Calculated properties

crystal, case, functional, remark, net atomic charge on the attacked Hf (Bader) [e], leaving O Bader charge [e]
amorphous HfSiO4, "reaction Hf-O + H2S → Hf-SH + H-O of one molecule with one Hf-O bond, at one 2 Å bond picked for a low transition state, with the attacked Hf bonded to 6 O, and the leaving O to 1 Si and 1 Hf at an angle of 164° to the bond, before the molecule comes", r2SCAN+rVV10, a learned potential made the glass, 2.65, -1.49